According to r2SCAN+rVV10, K7O2I2Cl (I4/mmm) has a zz component of the O electric-field-gradient tensor in its principal axis system of 0.135 ×10²¹ V/m², a quadrupole asymmetry parameter for oxygen of 0.00, a magnitude of the O quadrupole coupling constant of 0.083 MHz, a highest O NQR frequency of 0.025 MHz, a zz component of the I electric-field-gradient tensor in its principal axis system of -0.53 ×10²¹ V/m² and a quadrupole asymmetry parameter for iodine of 0.00.

According to r2SCAN+rVV10, Ba2PtSbN (P4/mmm) has an orbital-resolved DOS at EF for Ba 5d (eV⁻¹ per Ba atom) of 0.12, an orbital-resolved DOS at EF for Pt 5d (eV⁻¹ per Pt atom) of 0.30, an orbital-resolved DOS at EF for Sb 5s (eV⁻¹ per Sb atom) of 0.010, an orbital-resolved DOS at EF for Sb 5p (eV⁻¹ per Sb atom) of 0.34 and an orbital-resolved DOS at EF for N 2p (eV⁻¹ per N atom) of 0.31.

At the r2SCAN level, KSbO2 (C2/c) shows a K/μ of 1.68, a longitudinal sound velocity vL of 3.62 km/s, a shear wave velocity of 2.08 km/s, an average speed of sound of 2.31 km/s, a ΘD of 259 K and a lower limit of lattice thermal conductivity of 0.61 W/(m·K).

According to r2SCAN, Ca3AgAu4 intermetallic (P4/mmm) has a ΔHf of -0.66 eV/atom.